Calculated properties

PET-OMAD-S (machine-learned potential) predicts that Mg2Cd3S4Se (space group #44) (-0.75% (001) biaxial strain) has an elastic strain energy of 0.391 meV per atom and a mean biaxial stress (tension positive) of -0.344 GPa. GFN1-xTB (tight binding) gives 2H-WS2 (space group P63/mmc) (-2% biaxial strain in the (0001) plane) (remark: doubtful: it relaxed to a cell whose proportions differ from the given one's by over 8%) an elastic strain energy of 10.62 meV per atom and a mean biaxial stress (tension positive) of -5.168 GPa.